Computed values

SnPtSbS4Cl3 [P-1], point defect Ga_Sn by r2SCAN+rVV10, against HSE06's band edges → defect donor level below the conduction band edge 1.82 eV, acceptor ionization energy 0.51 eV, distance of the deepest charge transition level from the closer band edge 0.51 eV, acceptor-related photoluminescence band maximum ħω_max 1.25 eV, classical capture barrier 0.93 eV
AgLiB2S4 [I-4], point defect P_S by r2SCAN, against HSE06's band edges → defect donor level below the conduction band edge 2.52 eV, acceptor ionization energy 1.28 eV, distance of the deepest charge transition level from the closer band edge 1.28 eV, acceptor-related photoluminescence band maximum ħω_max 1.52 eV, classical capture barrier 2.50 eV
Sr5Bi2SnO12 [P21/c], Na on Sr's site by r2SCAN, against HSE06's band edges → defect donor level below the conduction band edge 1.39 eV, acceptor ionization energy 1.01 eV, distance of the deepest charge transition level from the closer band edge 1.01 eV
SnRhBr5 [P2_1], point defect In_Sn by r2SCAN+rVV10, against HSE06's band edges (remark: relaxed again to a volume 8% smaller than its try's) → defect donor level below the conduction band edge 1.33 eV, acceptor ionization energy 1.38 eV, distance of the deepest charge transition level from the closer band edge 1.33 eV, acceptor-related photoluminescence band maximum ħω_max 1.38 eV, classical capture barrier 3.70 eV
CdAg2SiSeS3 [Cm], point defect H_i by r2SCAN, against HSE06's band edges → defect donor level below the conduction band edge 0.54 eV, distance of the deepest charge transition level from the closer band edge 0.54 eV, acceptor ionization energy 1.32 eV, H⁺ interstitial formation energy at the valence band edge 0.50 eV
AlAgLiBS4 [I-4], point defect P_S by r2SCAN, against HSE06's band edges → defect donor level below the conduction band edge 2.87 eV, acceptor ionization energy 1.64 eV, distance of the deepest charge transition level from the closer band edge 1.64 eV, acceptor-related photoluminescence band maximum ħω_max 1.77 eV, classical capture barrier 2.38 eV
Ga3AsP2 [Cmc2_1], point defect H_i by r2SCAN, against HSE06's band edges → defect donor level below the conduction band edge 1.00 eV, acceptor ionization energy 0.91 eV, distance of the deepest charge transition level from the closer band edge 0.91 eV, H⁺ interstitial formation energy at the valence band edge 1.37 eV
Sc3BO6 [Pnma], interstitial H by r2SCAN, against HSE06's band edges → defect donor level below the conduction band edge 1.55 eV, acceptor ionization energy 4.55 eV, distance of the deepest charge transition level from the closer band edge 1.55 eV, E_f(H_i⁺) at the VBM referenced to H2(g) -2.61 eV
Al3ScN4 [Amm2], point defect Cl_i by r2SCAN, against HSE06's band edges → defect donor level below the conduction band edge 1.44 eV, distance of the deepest charge transition level from the closer band edge 1.44 eV, acceptor ionization energy 2.69 eV
Zn3Mg4O7 [P6_3], point defect H_i by r2SCAN, against HSE06's band edges → defect donor level below the conduction band edge 0.25 eV, distance of the deepest charge transition level from the closer band edge 0.25 eV, acceptor ionization energy 3.75 eV, E_f(H_i⁺) at the VBM referenced to H2(g) -1.29 eV
GaBe2CuTe4 [I-42m], point defect H_i by r2SCAN, against HSE06's band edges → defect donor level below the conduction band edge 1.07 eV, acceptor ionization energy 0.55 eV, distance of the deepest charge transition level from the closer band edge 0.55 eV, H⁺ interstitial formation energy at the valence band edge 1.51 eV
LaCu3S3 [R-3], interstitial H by r2SCAN, against HSE06's band edges → defect donor level below the conduction band edge 0.96 eV, distance of the deepest charge transition level from the closer band edge 0.96 eV, acceptor ionization energy 1.06 eV, H⁺ interstitial formation energy at the valence band edge 0.85 eV
BaYScO4 [Pnma], interstitial K by a hydrogen-like model (on r2SCAN's band mass) (remark: a hydrogen-like estimate) → defect donor level below the conduction band edge 0.02 eV, distance of the deepest charge transition level from the closer band edge 0.02 eV
Al5Ga3Sb8 [P-4], point defect H_i by r2SCAN+rVV10, against HSE06's band edges → defect donor level below the conduction band edge 1.00 eV, acceptor ionization energy 0.43 eV, distance of the deepest charge transition level from the closer band edge 0.43 eV, H⁺ interstitial formation energy at the valence band edge 1.48 eV
Be7HgTe8 [P1], point defect H_i by r2SCAN, against HSE06's band edges → defect donor level below the conduction band edge 1.76 eV, distance of the deepest charge transition level from the closer band edge 0.68 eV, acceptor ionization energy 0.68 eV, H⁺ interstitial formation energy at the valence band edge 1.40 eV
InCl (indium(I) chloride) [Cmcm], point defect H_i by r2SCAN+rVV10, against HSE06's band edges → defect donor level below the conduction band edge 0.90 eV, acceptor ionization energy 0.54 eV, distance of the deepest charge transition level from the closer band edge 0.54 eV, H⁺ interstitial formation energy at the valence band edge 1.00 eV
GaZn2CuTe4 [I-42m], point defect H_i by r2SCAN, against HSE06's band edges → defect donor level below the conduction band edge 0.89 eV, acceptor ionization energy 0.80 eV, distance of the deepest charge transition level from the closer band edge 0.80 eV, H⁺ interstitial formation energy at the valence band edge 1.25 eV
orthorhombic beryllium silicon nitride [Pna2_1], point defect Be_i by r2SCAN, against HSE06's band edges → defect donor level below the conduction band edge 1.88 eV, distance of the deepest charge transition level from the closer band edge 2.46 eV
SiTe2 (silicon ditelluride) [I-42d], point defect B_Si by r2SCAN, against HSE06's band edges → defect donor level below the conduction band edge 2.02 eV, acceptor ionization energy 1.01 eV, distance of the deepest charge transition level from the closer band edge 1.01 eV
HfMgCu2Te4 [P-42m], point defect H_i by r2SCAN+rVV10, against HSE06's band edges → defect donor level below the conduction band edge 1.54 eV, acceptor ionization energy 0.79 eV, distance of the deepest charge transition level from the closer band edge 0.79 eV, H⁺ interstitial formation energy at the valence band edge 1.19 eV
BiGa(BO3)2 [R-3], Be on B's site by r2SCAN, against HSE06's band edges → defect donor level below the conduction band edge 5.10 eV, EA − EV for Be 0.65 eV, distance of the deepest charge transition level from the closer band edge 0.65 eV
Zn2ScYP2O2 [R3m], point defect H_i by r2SCAN, against HSE06's band edges → defect donor level below the conduction band edge 1.53 eV, acceptor ionization energy 0.22 eV, distance of the deepest charge transition level from the closer band edge 0.22 eV, H⁺ interstitial formation energy at the valence band edge 1.00 eV
VAlZn2N4 [Pc], point defect Cu_Zn by r2SCAN, against HSE06's band edges → defect donor level below the conduction band edge 2.78 eV, acceptor ionization energy 1.56 eV, distance of the deepest charge transition level from the closer band edge 1.56 eV, peak emission energy Eem of the defect 1.62 eV, classical capture barrier 2.47 eV
SrGa2Se4 (strontium selenogallate) [Fddd], point defect As_Se by r2SCAN, against HSE06's band edges → defect donor level below the conduction band edge 2.23 eV, acceptor ionization energy 1.20 eV, distance of the deepest charge transition level from the closer band edge 1.20 eV, acceptor-related photoluminescence band maximum ħω_max 1.34 eV, classical capture barrier 0.83 eV